Simulation summary

According to rev-vdW-DF2, subsurface F_i in MoSi2(112) (tetragonal, Si termination) (1.2 F atoms/nm², most stable site 2.15 to 4.3 Å deep) has a lowest of three vibrational eigenfrequencies with only the F atom free to move of 327 cm^-1, a F vibrational frequency (second highest of three modes, frozen lattice) of 378 cm^-1 and a highest of the three vibrational frequencies of F (host atoms fixed) of 399 cm^-1.